Simulation summary

compound  space group  theory  result
Ba₂Ag₂S₃  C2/m  r2SCAN+rVV10  energy of formation -1.42 eV per atom
Li₃SmTb₂Te₆  C2/m  r2SCAN+rVV10  distance to the next valence band 0.00 eV
Sc₂Zr₂Ag  I4/mmm  r²SCAN  volume 22.1 Å³ per atom
FeCo₂Sn₃  Pmma  r²SCAN  calculated band gap 0.00 eV
Sr₆Ca₂CoFe₇O₂₄  Cmm2  r2SCAN+U  field gradient Vzz (Ca) -0.37 ×10²¹ V/m²; field gradient's asymmetry (Ca) 0.49; quadrupole coupling size (Ca) 0.365 MHz; highest NQR line (Ca) 0.076 MHz; field gradient Vzz (Co) 11.9 ×10²¹ V/m²; field gradient's asymmetry (Co) 0.03
La₂Pd₃AlSi₄  P4̄m2  r²SCAN  elastic constant (C11) 194 GPa; elastic constant (C12) 66.7 GPa; elastic constant (C13) 97.7 GPa; elastic constant (C33) 175 GPa; elastic constant (C44) 67.4 GPa; elastic constant (C66) 44.0 GPa
MnCrNbTe₄  Cm  r²SCAN  mean Bader charge (Mn) 0.94 e; mean Bader charge (Cr) 1.00 e; mean Bader charge (Nb) 1.19 e; mean Bader charge (Te) -0.78 e
La₆P₂NTe₃  C2/m  r2SCAN+rVV10  volume 28.6 Å³ per atom
Sr₂AuGa₄Ge₃  P4̄m2  r²SCAN  resistivity times mean free path along worst axis 90.2 ×10⁻¹⁶ Ω m²
FePd₅Te  P4/mmm  r²SCAN  electrons per atom (filled shells, Te 5p) 4.1; band centre from the Fermi level (filled shells, Te 5p) -4.93 eV
C18H12CuN6S4  P-1  r2SCAN+rVV10  magnetisation 0.023 T
LaAu₂GaAl  I4̄m2  r²SCAN  mean Bader basin volume (La) 22.5 Å³; mean Bader basin volume (Au) 28.9 Å³; mean Bader basin volume (Ga) 15.8 Å³; mean Bader basin volume (Al) 9.2 Å³